First-principles data

reaction 5/3 Al(CH3CH(CH2)CH3)3(g) + Co(tmeda)Cl2(g) → CoAl(s) + 2/3 AlCl3(g) + tmeda(g) + 5 CH3C(CH2)CH3(g) + 5/2 H2(g), tmeda: tetramethylethylenediamine | ωB97M-V with measured sublimation enthalpies and rev-vdW-DF2's formation energy of the solid (remark: this method missed its lab check) | enthalpy change of the reaction at 298 K 1.50 eV